At the HSE level, Cu<sub>i</sub><sup>0</sup> in VNaCs<sub>2</sub>O<sub>4</sub> (P2<sub>1</sub>/m) (32-atom simulation cell) shows a theoretical largest energy gap near the Fermi level of 3.360 eV, a theoretical gap between the highest occupied and lowest unoccupied levels of 0.198 eV, a net spin magnetisation per cell of 1 μ_B and a max. atomic spin moment m<sub>s</sub> of 0.381 μ_B.
According to WC, BiWSc<sub>2</sub>O<sub>8</sub>(010) surface (Cmmm) (film 10.3 angstroms in thickness) has an electronic DOS in a window of about ±0.2 eV centered on the Fermi energy of 0.114 states/eV per atom.